Compound; Case; Method; Remark; E_removal (easiest site found, any ligands from the surface) [eV]
clean Cu(111) surface after uptake of 6.1 I atoms/nm²; removal of one surface atom as CuI(g), A = 0.66 nm² per surface cell; r2SCAN+rVV10; "not checked against measurements; an upper bound"; 4.79
initially bare Si0.5Ge0.5(100), with buckled dimers (p(2×2)), after adsorbing 4.9 F per nm²; removal of one surface atom as GeF4(g), 1.23 nm² cell; RPBE//r2SCAN+rVV10; "not checked against measurements; a rebuilt layer, which a real surface needn't reach; an upper bound; one random arrangement of the alloy"; 6.84
clean Mo(110) surface after uptake of 1.2 Br atoms/nm²; removal of one surface atom as Mo(g), A = 0.84 nm² per surface cell; r2SCAN+rVV10; "not checked against measurements; an upper bound"; 7.21
Si(111) terminated with 1 ML H (one per top Si atom) and carrying an extra 3.5 H/nm²; removal of one surface atom as SiH2(g), A = 1.15 nm² per surface cell; RPBE//r2SCAN+rVV10; "not checked against measurements; a rebuilt layer, which a real surface needn't reach; an upper bound"; 3.41
hydroxylated monoclinic HfO2(-111), with 2.3 terminal OH and 2.3 bridging OH per nm², after adsorbing 4.6 HF per nm²; removal of one surface atom as HfF4(g), 1.31 nm² cell; rev-vdW-DF2//r2SCAN+rVV10; "not checked against measurements; a rebuilt layer, which a real surface needn't reach; an upper bound"; 7.31
clean Ru(0001) surface after uptake of 7.9 F atoms/nm²; removal of one surface atom as RuF(g), A = 0.76 nm² per surface cell; RPBE//r2SCAN+rVV10; "not checked against measurements; an upper bound"; 5.70
formerly bare AlN(10-10) after exchanging 1.1 N per nm² for F at 3 F per N; removal of one surface atom as AlF3(g), A = 0.93 nm² per surface cell; RPBE//r2SCAN+rVV10; "not checked against measurements; an upper bound"; 6.69
hydroxylated (0001) surface of α-Al2O3, carrying 15.3 bridging OH per nm², with 5.8 HF per nm² adsorbed; removal of one surface atom as H2O(g), A = 1.37 nm² per surface cell; rev-vdW-DF2//r2SCAN+rVV10; "not checked against measurements; a rebuilt layer, which a real surface needn't reach; an upper bound"; 0.78
Ge(100)-p(2×2) + 7.8 F/nm², adsorbed on the bare buckled-dimer surface; removal of one surface atom as GeF2(g), A = 1.28 nm² per surface cell; HSE06//r2SCAN+rVV10; "not checked against measurements; a rebuilt layer, which a real surface needn't reach; an upper bound"; 1.74
bare InP(110); removal of one surface atom as In(g), 1.47 nm² cell; HSE06//r2SCAN+rVV10; "not checked against measurements; an upper bound"; 5.30
slab of GaN(0001) passivated with OH on ¾ of its uppermost Ga atoms and H2O on the remaining ¼, at an added HF coverage of 3.8 per nm²; removal of one surface atom as GaF3(g), A = 1.05 nm² per surface cell; RPBE//r2SCAN+rVV10; "not checked against measurements; a rebuilt layer, which a real surface needn't reach; an upper bound; the polar slab has an unscreened field; the starting surface has a lower form"; 1.40
hydroxylated rutile SnO2(110), with 4.7 terminal OH and 4.7 bridging OH per nm², after adsorbing 6.2 HF per nm²; removal of one surface atom as SnF4(g), A = 1.29 nm² per surface cell; HSE06//r2SCAN+rVV10; "not checked against measurements; an upper bound; sensitive to the slab's thickness"; 4.98
rearranged form of bare C54-TiSi2(001), after adsorbing 15.3 H per nm²; removal of one surface atom as Ti(g), A = 1.57 nm² per surface cell; RPBE//r2SCAN+rVV10; "not checked against measurements; a rebuilt layer, which a real surface needn't reach; an upper bound"; 6.54
clean Al(111) surface after uptake of 4.8 S atoms/nm²; removal of one surface atom as Al(g), A = 0.83 nm² per surface cell; r2SCAN+rVV10; "not checked against measurements; an upper bound"; 4.28
monolayer MoS2 with 11.5 × 10¹⁴ cm⁻² of adsorbed chlorine; removal of one surface atom as SCl2(g), A = 1.40 nm² per surface cell; rev-vdW-DF2//r2SCAN+rVV10; "not checked against measurements; a rebuilt layer, which a real surface needn't reach; an upper bound"; 1.53
hydroxylated (111) surface of MgO bearing 13.1 bridging OH groups per nm², following replacement of 9.8 of these groups per nm² with chlorine; removal of one surface atom as MgCl2(g), A = 0.92 nm² per surface cell; r2SCAN+rVV10; "not checked against measurements; a rebuilt layer, which a real surface needn't reach; an upper bound; this coverage is unstable against its neighbours, or a lower structure was missed"; 2.34
reconstructed clean β-Ga2O3(010) surface after adsorption of 7.3 HBr molecules per nm²; removal of one surface atom as GaBr3(g), A = 1.37 nm² per surface cell; RPBE//r2SCAN+rVV10; "not checked against measurements; a rebuilt layer, which a real surface needn't reach; an upper bound"; -0.12
NiAl(110) + 4.3 Cl/nm² (adsorbed on the bare surface); removal of one surface atom as Ni(g), A = 0.92 nm² per surface cell; RPBE//r2SCAN+rVV10; "not checked against measurements; an upper bound"; 4.22
hydroxylated wz-ZnO(0001) with a bridging OH density of 5.6 nm⁻², after 3.7 nm⁻² of the OH were replaced by Br; removal of one surface atom as ZnBr2(g), A = 1.08 nm² per surface cell; HSE06//r2SCAN+rVV10; "not checked against measurements; an upper bound; the polar slab has an unscreened field"; 3.22
0.7 nm⁻² HCl adsorbed on β-Si3N4(0001) with 6.0 nm⁻² NH2 and 6.0 nm⁻² NH; removal of one surface atom as NH3(g), A = 1.50 nm² per surface cell; RPBE//r2SCAN+rVV10; "not checked against measurements; an upper bound"; 0.02
fluorinated m-ZrO2(001), 7.5 bridging F nm⁻², after an uptake of 3.7 HF nm⁻²; removal of one surface atom as ZrF4(g), A = 1.07 nm² per surface cell; r2SCAN+rVV10; "not checked against measurements; an upper bound"; 5.25
initially bare rutile TiO2(110), after adsorbing 3.5 HBr per nm²; removal of one surface atom as TiBr4(g), 1.15 nm² cell; RPBE//r2SCAN+rVV10; "not checked against measurements; an upper bound; sensitive to the slab's thickness"; 1.18
4H-SiC(0001), with one H on each top Si atom, after adsorbing 1.0 O per nm²; removal of one surface atom as SiO(g), 0.98 nm² cell; RPBE//r2SCAN+rVV10; "not checked against measurements; an upper bound; on the hexagonally stacked one of this polytype's two terraces"; 5.71
TiN(111), with a full layer of O in the places of the next N, after adsorbing 9.7 Cl per nm²; removal of one surface atom as Ti(g), A = 0.93 nm² per surface cell; r2SCAN+rVV10; "not checked against measurements; a rebuilt layer, which a real surface needn't reach; an upper bound"; 12.97